When the ligand transfer F* + TiCl4 → Cl* + TiFCl3, which hands Cl to a top Hf atom (originally bonded to 6 F; already with 2 Cl in place of as many F) on HfF4(100) (1.52 nm² cell) is calculated with RPBE//r2SCAN+rVV10 (remark: not checked against measurements), the adsorption energy of the unreacted molecule (negative = exothermic) is 1.08 eV. We ran HSE06-D3(BJ)//r2SCAN+rVV10 on the etch step *In + *PH2 + HF(g) → *In-F + PH3(g) (HF turning PH2 into PH3; once the site has reacted with 2 HF) on uncovered InP (110) crystal face (1.47 nm² surface cell) (remark: not checked against measurements) and found that its adsorption energy of the pre-reaction complex (negative if exothermic) is -0.64 eV, its net energy change from isolated reactants to isolated products is 0.72 eV and its reaction energy from separated reactants to adsorbed products is -0.61 eV. When the ligand transfer F* + SiCl(CH3)3 → Cl* + SiF(CH3)3, which hands Cl to a top Al atom (originally bonded to 6 F) on α-AlF3(01-12), six-coordinated site (1.92 nm² surface cell) is calculated with ωB97M-V//r2SCAN+rVV10 (remark: not checked against measurements), the adsorption energy of the unreacted molecule (negative = exothermic) is -1.13 eV, the reaction energy from the separated reactants to the adsorbed products, before desorption is -0.81 eV and the energy of the separated products relative to the separated reactants, in the most stable surface configuration found is -0.07 eV. When the reaction SiH3(NiPr2) → SiH3* + NiPr2* (dissociative adsorption) on m-ZrO2(-111) surface, adsorbate-free (1.33 nm² supercell) is calculated with r2SCAN+rVV10 (remark: not checked against measurements), the energy of adsorption of the unreacted species (exothermic taken as negative) is -1.35 eV, the relative energy of the product (non-interacting reactants taken as zero) is -1.47 eV and the reaction energy from infinitely separated reactants to the product, best site found is -1.56 eV. When the reaction N-H* + ZrCp(NMe2)3 → N-Zr(C5H5)(NMe2)2* + HNMe2 (first ligand exchange) on Si(100)-2×1 surface with one NH2 and one H per dimer and all NH2 groups aligned on one side of the row (1.18 nm² supercell) is calculated with r2SCAN+rVV10 (remark: not checked against measurements), the energy of adsorption of the unreacted species (exothermic taken as negative) is -0.76 eV, the net energy change from isolated reactants to isolated products is -0.65 eV, the reaction energy from isolated reactants to adsorbed products (before desorption) is -0.93 eV and the desorption energy of the gaseous byproduct is 0.28 eV. When the reaction Zr-O-H* + Ti(OMe)4 → Zr-O-Ti(OMe)3* + MeOH (next cycle's ligand exchange; following O-H* + ZrCl4 → O-ZrCl3* + HCl and then O-ZrCl3* + H2O → O-ZrCl2(OH)* + HCl and then O-ZrCl2(OH)* + H2O → O-ZrCl(OH)2* + HCl and then O-ZrCl(OH)2* + H2O → O-Zr(OH)3* + HCl; the grafted Zr is bonded to one O and one OH of the surface) on low-cristobalite SiO2(101) carrying 4.9 single (Q³) SiOH groups per 100 Å² (1.63 nm² supercell) is calculated with rev-vdW-DF2//r2SCAN+rVV10 (remark: not checked against measurements), the energy of adsorption of the unreacted species (exothermic taken as negative) is -1.90 eV, the net energy change from isolated reactants to isolated products is -0.73 eV, the energy of the separated products relative to the separated reactants for the best site identified is -0.78 eV, the reaction energy from isolated reactants to adsorbed products (before desorption) is -1.86 eV and the desorption energy of the gaseous byproduct is 1.13 eV. When the reaction N-H* + LaCp3 → N-La(C5H5)2* + CpH (first ligand exchange) on β-Si3N4(0001) (NH2: 6.0/nm², NH: 6.0/nm²) (1.50 nm² supercell) is calculated with rev-vdW-DF2//r2SCAN+rVV10 (remark: not checked against measurements), the energy of adsorption of the unreacted species (exothermic taken as negative) is -1.05 eV, the net energy change from isolated reactants to isolated products is 0.72 eV, the energy of the separated products relative to the separated reactants for the best site identified is 0.35 eV, the reaction energy from isolated reactants to adsorbed products (before desorption) is 0.28 eV and the desorption energy of the gaseous byproduct is 0.44 eV. When the reaction RuO4 → RuO3* + O* (dissociative adsorption) on pristine Ir(111) surface (1.02 nm² surface cell) is calculated with rev-vdW-DF2//r2SCAN+rVV10 (remark: not checked against measurements), the precursor-state adsorption energy before reaction (negative = bound) is -2.80 eV, the energy change on going from the separated reactants to the product is -2.78 eV and the E_rxn at the most stable site found (product vs. separated reactants) is -3.31 eV. When the reaction SiH3Cl(g) → SiH3* + Cl* (dissociative adsorption; SiH3 goes to the Ge atom and Cl to the Sn atom) at neighbouring atoms of two dimers in one row (bare Ge and bare Sn) on otherwise H-terminated Ge(001)-(2×1) (2.56 nm² surface cell) is calculated with HSE06-D3(BJ)//r2SCAN+rVV10 with a ωB97M-V cluster correction (remark: not checked against measurements), the precursor-state adsorption energy before reaction (negative = bound) is -0.60 eV and the energy change on going from the separated reactants to the product is -1.80 eV. We ran r2SCAN+rVV10 on the etch step CH3Cl(g) → CH3 (on 1 S) + Cl (on 1 Zn) (CH3Cl breaking its C-Cl bond) on bare zinc-blende ZnS(110) (1.22 nm² cell) (remark: not checked against measurements) and found that its adsorption energy of the unreacted molecule (negative = exothermic) is -0.59 eV and its energy change from the separated reactants to the product is -0.60 eV. We ran rev-vdW-DF2//r2SCAN+rVV10 on the reaction InMe3 → InMe2* + Me* (dissociative adsorption) on m-HfO2(-111) surface, adsorbate-free (1.31 nm² supercell) (remark: not checked against measurements) and found that its energy of adsorption of the unreacted species (exothermic taken as negative) is -1.23 eV and its relative energy of the product (non-interacting reactants taken as zero) is -1.10 eV. We ran rev-vdW-DF2//r2SCAN+rVV10 on the reaction Ti(NMe2)4 → Ti(NMe2)3* + NMe2* (dissociative adsorption) on AlN(10-10) surface, no adsorbates or surface termination groups (0.93 nm² surface cell) (remark: not checked against measurements) and found that its precursor-state adsorption energy before reaction (negative = bound) is -4.17 eV and its energy change on going from the separated reactants to the product is -4.42 eV. When the etch step (*NH)2(*O)Si(OH) + HCl(g) → (*NH)2SiCl(OH) + *OH (HCl breaking the Si-O back bond) on amorphous Si2N2O with 1.7 × 10¹⁴ NH2/cm², 3.4 × 10¹⁴ OH/cm² and 3.4 × 10¹⁴ NH/cm² (Si site with initial bond lengths Si-O 1.62, 1.66 Å and Si-N 1.70, 1.73 Å, breaking the 1.66 Å bond, 1.18 nm² cell) is calculated with r2SCAN+rVV10 (remark: not checked against measurements; a proton is already shared or passed in the adsorbed state; one patch of a glass that a learned potential made; one site of one small amorphous model; the surface is metastable, as it has a lower form), the adsorption energy of the pre-reaction complex (negative if exothermic) is -0.83 eV. When the ligand transfer F* + SiBr4 → Br* + SiFBr3, which hands Br to a top Al atom (originally bonded to 3 O and 3 F) on fluorinated α-Al2O3(0001), with 15.3 F per nm² (1.37 nm² cell) is calculated with RPBE//r2SCAN+rVV10 (remark: not checked against measurements), the adsorption energy of the unreacted molecule (negative = exothermic) is 0.19 eV and the energy of the separated products relative to the separated reactants, in the most stable surface configuration found is 1.16 eV. When the reaction O-H* + AlMe2(OiPr) → O-AlMe(OiPr)* + CH4 (first ligand exchange) on OH/H-terminated Ge(100)-(2×1), one of each per dimer, with all OH groups on the same side of the dimer row (1.28 nm² surface cell) is calculated with HSE06-D3(BJ)//r2SCAN+rVV10 (remark: not checked against measurements), the precursor-state adsorption energy before reaction (negative = bound) is -1.94 eV, the E(separated products) − E(separated reactants) is -2.07 eV, the ΔE_rxn from the separated reactants to the separated products, at the most favourable site found is -2.65 eV, the reaction energy from separated reactants to adsorbed products, before desorption is -2.25 eV and the desorption energy E_des (gaseous product) is 0.19 eV. When the reaction Ga(C2H5)3(g) → Ga(C2H5)2* + C2H5* (dissociative adsorption; Ga(C2H5)2 goes to the As atom and C2H5 to the Ga atom) at the two atoms of one dimer (bare Ga and bare As) on (001)-oriented GaAs with a clean c(4×4)α surface (central dimer of the block, 1.28 nm² surface cell) is calculated with RPBE//r2SCAN+rVV10 (remark: not checked against measurements), the precursor-state adsorption energy before reaction (negative = bound) is 0.68 eV and the energy change on going from the separated reactants to the product is -0.34 eV. We ran rev-vdW-DF2//r2SCAN+rVV10 on the reaction Ga(CH3)3(g) + H* → Ga(CH3)2* + CH4(g) (exchange with a surface group; the molecule's C atom bonds to the surface group's H atom, and the rest of the molecule stays on the surface) at a surface N adatom on H-covered GaN(0001)-2×2 with N adatoms (1.05 nm² cell) (remark: not checked against measurements) and found that its precursor-state adsorption energy before reaction (negative = bound) is -0.36 eV. When the reaction O-H* + AlCl3 → O-AlCl2* + HCl (first ligand exchange) on hydroxylated wurtzite ZnO(10-10) with 3.0 singly coordinated (terminal) OH, 3.0 bridging OH and 3.0 H2O per nm² (1.34 nm² surface cell) is calculated with RPBE//r2SCAN+rVV10 (remark: not checked against measurements; other bonds change too), the precursor-state adsorption energy before reaction (negative = bound) is -0.85 eV, the E(separated products) − E(separated reactants) is -1.04 eV, the reaction energy from separated reactants to adsorbed products, before desorption is -0.86 eV and the desorption energy E_des (gaseous product) is -0.18 eV. We ran rev-vdW-DF2//r2SCAN+rVV10 on the ligand transfer F* + GaCl3 → Cl* + GaFCl2, which hands Cl to a top In atom (originally bonded to 3 O and 3 F) on fluorinated bixbyite In2O3(111), with 3.4 F per nm² (1.78 nm² cell) (remark: not checked against measurements; the reagent may bind far more strongly at the surface's O) and found that its adsorption energy of the unreacted molecule (negative = exothermic) is -1.72 eV. We ran r2SCAN+rVV10 on the reaction Bi(CH3)3(g) → Bi(CH3)2* + CH3* (dissociative adsorption; Bi(CH3)2 goes to the P atom and CH3 to the Ga atom) at two bonded surface atoms (bare Ga and bare P) on bare GaP (110) surface (1.25 nm² supercell) (remark: not checked against measurements) and found that its energy of adsorption of the unreacted species (exothermic taken as negative) is -0.97 eV and its relative energy of the product (non-interacting reactants taken as zero) is -1.64 eV. When the ligand transfer F* + Al(CH3)2(OCH3) → OCH3* + AlF(CH3)2, which hands OCH3 to a top La atom (originally bonded to 9 F) on (0001) LaF3 surface (1.33 nm² surface cell) is calculated with HSE06-D3(BJ)//r2SCAN+rVV10 (remark: not checked against measurements), the adsorption energy of the unreacted molecule (negative = exothermic) is -2.34 eV. We ran HSE06-D3(BJ)//r2SCAN+rVV10 on the reaction Mg(C5H5)2(g) + H* → MgC5H5* + C5H6(g) (exchange with a surface group; the molecule's C atom bonds to the surface group's H atom, and the rest of the molecule stays on the surface) at a surface N atom on H-passivated InN(000-1) (0.75 ML H coverage, 1.30 nm² surface cell) (remark: not checked against measurements) and found that its precursor-state adsorption energy before reaction (negative = bound) is -1.38 eV, its E(separated products) − E(separated reactants) is 0.04 eV, its reaction energy from separated reactants to adsorbed products, before desorption is 0.04 eV and its desorption energy E_des (gaseous product) is 0.00 eV. We ran r2SCAN+rVV10 on the etch step CH2F2(g) → CH2F (on 1 O and 1 Sn) + F (on 1 Sn) (CH2F2 breaking its C-F bond) on rutile-structured SnO2 (110) surface without adsorbates (1.29 nm² surface cell) (remark: not checked against measurements; sensitive to the slab's thickness) and found that its adsorption energy of the pre-reaction complex (negative if exothermic) is -0.98 eV and its E_rxn (product minus isolated reactants) is -2.46 eV.